With rev-vdW-DF2, we obtain for MoO2Cl2(ads) on NH-precovered Mo(110) with a NH areal density of 10.7 × 10^14 cm⁻² (lateral cell area: 1.12 nm²) (remark: this method missed its lab check on clean surfaces; the layer rearranges into a higher form than its reference, and a lower one may exist) an E_ads (negative if bound) of -2.73 eV. Calculations on Si in an interstitial position (Si_i) in zinc-blende aluminium antimonide with DD-RSH-CAM (remark: a lower state may be missing; a charge may not be stable; this method missed its lab check on levels) yield a zero-phonon line energy E_ZPL for capture of a hole by the defect with charge 0 of 0.98 eV, a relaxation energy for hole capture in charge state 0 of 0.28 eV, an average phonon energy for hole capture in charge state 0 of 25 meV, a lower limit of the Huang-Rhys parameter for hole capture at q = 0 of 11.4, a classical NMP hole-capture barrier (initial charge state 0) of 0.44 eV and a PL peak position for radiative hole capture by the 0 charge state of 0.70 eV. Calculations on the second intermediate in the aqueous cleavage of the Si-O bond of SiH-O at a corner of the cage Si4O6, whose other corners bear H (a cluster model of hydrogen silsesquioxane) by water (3 further explicit waters, in pure water, associative path; at this point: adduct) with B3LYP-D4/C-PCM yield a d(Si–O) for the bond to the leaving group of 1.920 angstrom. Calculations on a Zn atom (bonded to 4 O; 3.96 Å from the defect) at an O vacancy holding two H (charge 0; as two H on metals; the missing O was bonded to 1 In, 1 Ga and 2 Zn; nearest metals Zn at 2.0 Å, Zn at 2.0 Å, Ga at 2.5 Å, In at 2.8 Å and Zn at 3.1 Å) in amorphous InGaZnO_x (In/Ga/Zn molar ratio 2/1/2) with DFT-r2SCAN (remark: not checked against measurements; a learned potential made the glass; includes a lasting rearrangement of the glass; with the core hole its sign may differ) yield a Zn 1s binding energy shift in the initial-state approximation, relative to the Zn mean in the pristine film of -0.19 eV and a Zn 1s BE shift (initial state only, same atom, defective minus pristine) of 0.05 eV. Calculations on one Hf atom on a substrate-free 1T-PtSe2 single layer with an isolated Se vacancy in the upper atomic plane of Se with r2SCAN+rVV10 (remark: this method missed its lab check; a lower state that displaces an atom of the sheet isn't counted) yield a binding energy at the most stable site, relative to the free atom (positive = bound) of 7.89 eV and a most favourable site energy per Hf atom relative to bulk Hf of -1.21 eV. Calculations on free-standing HfO2(111) (cubic P-43m parent phase, thickness of 5 cation layers) (at -6% biaxial strain, bare, held to its symmetry) with r2SCAN+rVV10 (remark: not checked against measurements; keeps its phase only while its symmetry is held) yield a cation layer 1 effective coordination number (layers numbered from the +P face) of 6.5, a cation layer 2 effective coordination number (layers numbered from the +P face) of 7.0, a cation layer 3 effective coordination number (layers numbered from the +P face) of 7.0, a cation layer 4 effective coordination number (layers numbered from the +P face) of 7.0 and a cation layer 5 effective coordination number (layers numbered from the +P face) of 6.7. With r2SCAN+rVV10, we obtain for a Hf atom (in Cl2HHf; bonded to H and 2 Cl, and to 2 O of the surface) of the adsorbed product of the step O-HfCl3* + H2 → O-HfHCl2* + HCl (earlier: HfCl4 binds at O-H and loses Cl as HCl) on α-cristobalite SiO2(101) surface with 4.9 single silanol groups per nm² (coverage 0.61 × 10¹⁴ cm⁻²) (remark: the product may have lower forms) an internuclear distance of the hafnium-hydrogen bond of 1.84 angstrom, a shortest Hf–Cl bond length of 2.32 angstrom, a longest Hf–Cl bond of 2.40 angstrom, a minimum Hf–O bond distance to the substrate of 1.92 angstrom, a maximum Hf–O bond distance to the substrate of 2.30 angstrom and a height above the topmost non-hydrogen atom of the adsorbate-free surface of 1.2 angstrom. With DFT-r2SCAN, we obtain for a P-for-Ni substitution (P_Ni) in MnP-type nickel monosilicide (remark: not checked against measurements) a lowest eigenvalue of the elastic dipole tensor (positive for lattice expansion) of 0.6 eV, an intermediate eigenvalue of the elastic dipole tensor (positive for lattice expansion) of 13.2 eV and a maximum eigenvalue of the elastic dipole tensor P_ij (positive = expansive) of 14.3 eV. Calculations on an O atom (bonded to 1 In, 1 Ga and 1 Zn; 3.99 Å from the defect) at interstitial H (charge +1; as a hydroxyl; nearest metals In at 2.6 Å, Ga at 2.6 Å, In at 2.6 Å, Ga at 2.6 Å and In at 2.9 Å) in amorphous InGaZnO_x (In/Ga/Zn molar ratio 2/1/1) with HSE06 on r2SCAN geometries (remark: such values missed their lab check; a learned potential made the glass; includes a lasting rearrangement of the glass; the sign means little, as η is near 1) yield a ¹⁷O C_Q of -5.44 MHz. With r2SCAN+rVV10, we obtain for dichlorobis(cyclopentadienyl)hafnium adsorbed on a full inhibitor layer of aniline (bound by aniline → C6H6N* + ½ H2; 1.9 per nm²), less one molecule per cell, on bare Ru(0001) (1.57 nm² cell) (remark: not checked against measurements) a molecular ΔE_ads (negative for binding) of -1.68 eV. With LAK on r2SCAN geometries, we obtain for an O atom (bonded to 2 In and 1 Ga; 3.49 Å from the defect) at interstitial H (charge -1; as a hydroxyl; nearest metals Ga at 2.4 Å, Ga at 2.5 Å, Ga at 2.5 Å, Ga at 2.7 Å and In at 3.3 Å) in amorphous InGaZnO_x (In/Ga/Zn molar ratio 1/3/2) (remark: such values missed their lab check; a learned potential made the glass; it may ionize in a larger cell; metals trap two of the electrons, and in HSE06 such forms are almost never as stable as charge +1) a ¹⁷O C_Q of 2.60 MHz. With PBEsol ΔSCF on r2SCAN+rVV10 geometries, we obtain for a surface Rh atom (bonded to H and 9 Rh; level with the adsorbate-free surface's top heavy atom; one of 2 alike) beside reacted BuSH (split into C4H9S (on Rh) and H (on Rh)) on pristine Rh(111) (coverage 1.01 × 10¹⁴ cm⁻²) (remark: its lab check passed, but had no case like this; other products may be lower) a binding energy of the Rh 3d5/2 photoemission line (zero at the Fermi level, calibrated using one measured line) of 306.79 eV and a Rh 3d5/2 binding energy shift relative to the substrate peak of -0.43 eV.